Simulation summary

| Formula | Space group | Method | Result |
|---|---|---|---|
| C26H28N4O2 | P21/c | r²SCAN+D3(BJ) | lowest optical phonon at the zone centre (negative if imaginary) 32.99 cm⁻¹ |
| Cu3PO4 | P-43m | RPA@r²SCAN | formation energy -1.25 eV/atom |